m-HfO₂, sulfur replacing oxygen, 3-coordinate O site, mean O–Hf bond length 2.08 Å, spin-only moments 1 μB (charge +5) and 0 μB (charge +4) / DFT (r2SCAN) (remark: it has rearranged away from the named sites; one charge is never the lowest (negative U); the same atoms are lower as another defect; an unsure charge correction; one charge would lose its carrier to a band; such energies were too low in their lab check) / vertical photoluminescence energy for electron capture at charge +5 3.70 eV